Simulation summary

Task: estimate the r²SCAN+rVV10 result for the (110) facet of YTaN2O [Pmc21, No. 26] (slab thickness = 9.0 Å).
Answer: E_vac − E_CBM 2.56 eV

Q: What does r²SCAN+SOC give for Ca3AuIn3Ge2 [P-62m, No. 189]?
A: The electronic DOS in a window of about ±0.2 eV centered on the Fermi energy is 0.182 states/eV per atom.

Q: What does SevenNet-l3i5 (machine-learned potential) give for a neutral vacant Ag site (VAg) (site 3 of 5) in PdAu3Ag5Sn3 [P3m1, No. 156] (relative to the pure elements, supercell of 48 atoms)?
A: The formation energy E_f is 1.05 eV.

Task: estimate the PET-OMat-S (machine-learned potential) result for Hg substituting for Ga in Ca3Pt4Ga4 [I-42m] (1 in 12).
Answer: energy of substitution 1.14 eV

Q: What does PET-OMat-S (machine-learned potential) give for a neutral vacant Mo site (VMo) (site 1 of 4) in Mo15Co [Pm-3m, No. 221] (in the molybdenum-rich limit, using a cell of 32 atoms)?
A: The formation energy E_f is 2.60 eV.

Q: What does hybrid DFT (HSE06) give for the (001) surface of Hf4TaN4 [I4/m] (6.8 Å film)?
A: The calculated VBM–CBM gap is 0.00 eV.

Task: estimate the DFT (r2SCAN) result for the (10-10) facet of PdRhSe3 [R-3, No. 148] (slab thickness = 7.3 Å).
Answer: γ_surf 0.73 J/m²

Q: What does hybrid DFT (HSE06) give for the (11-20) facet of V2Ru3Ge2 [R3m, No. 160] (slab thickness = 4.1 Å)?
A: The calculated VBM–CBM gap is 0.00 eV.